Computed values

formula & symmetry & case & functional & result \\
\hline
LuY3Bi8Ta4O28 & P2/m & - & r2SCANh & calculated band gap in the presence of spin-orbit coupling 2.98 eV; ρ 8.62 g/cm3; energy relative to the most stable decomposition products 64 meV/atom \\
ZrAg2Si2 & I4/mmm & (110) surface & r2SCAN & surface energy per unit area 0.99 J m-2 \\
olivine-type NaGdGeO4 & - & - & r2SCAN+rVV10 & formation energy -2.67 eV atom⁻¹ \\
Mg6Cu16Si7-type Hf6Ni16Ge7 & - & - & r2SCAN & formation energy -0.60 eV atom⁻¹ \\